DFT results

When a Cl atom (bonded to Si, and to Ir of the surface) of intact adsorbed SiH3Cl on Ir(111), with a quarter layer of O in fcc hollows (2×2) (coverage 0.98 per nm²) is calculated with r2SCAN+rVV10 (remark: at best metastable, as a reacted form is lower), the Cl–Si bond length is 2.11 Å, the Cl–Ir bond length to the surface is 2.55 Å and the vertical offset Δz from the highest non-H atom of the pre-adsorption surface is 1.4 Å.